Computed values

amorphous indium gallium oxide with an atomic In:Ga ratio of 1:5, H atom (neighbours Ga at 1.65 Å (which has 5 O), Ga at 1.72 Å (4 O); nearest O at 2.43 and 2.43 Å) at interstitial H (charge -1; as H on metal; nearest metals Ga at 1.6 Å, Ga at 1.7 Å, Ga at 2.7 Å, Ga at 3.1 Å and Ga at 3.1 Å) by HSE06 on r2SCAN geometries (remark: such values missed their lab check, which had only other elements; a learned potential made the glass; usually not the lowest form at this charge) → quadrupole coupling C_Q of ²H 0.083 MHz, field-gradient asymmetry η 0.33
amorphous indium zinc oxide with an atomic In:Zn ratio of 1:5, H atom (neighbours Zn at 1.74 Å (which has 3 O), In at 2.00 Å (5 O); nearest O at 2.67 and 2.87 Å) at an O vacancy holding one H (charge +1; as H on metal; the missing O was bonded to 2 In and 1 Zn; nearest metals Zn at 2.0 Å, In at 2.1 Å, In at 2.5 Å, Zn at 2.8 Å and Zn at 3.2 Å) by r2SCAN (remark: such values missed their lab check, which had only other elements; a learned potential made the glass) → quadrupole coupling C_Q of ²H 0.055 MHz, field-gradient asymmetry η 0.17